| crystal | system | method | remark | initial-state Zn 1s core-level binding energy shift relative to the Zn average in the defect-free film [eV] | Zn 1s binding energy shift without final-state effects, relative to the same atom in the absence of the defect [eV] |
|---|---|---|---|---|---|
| reduced-density amorphous InGaZnO₄ (ρ = 4.75 g cm⁻³) | Zn atom (bonded to 4 O; 2.53 Å from the defect) at interstitial H (charge -1; as a hydroxyl; nearest metals Ga at 2.4 Å, Ga at 2.5 Å, Zn at 2.5 Å, Zn at 3.2 Å and In at 3.4 Å) | DFT-r2SCAN | not checked against measurements; a learned potential made the glass; metals trap two of the electrons, and in HSE06 such forms are almost never as stable as charge +1; includes a lasting rearrangement of the glass; without the cell's charged background, about 0.2 eV higher per unit of positive charge; with the core hole its sign may differ | 0.71 | 0.56 |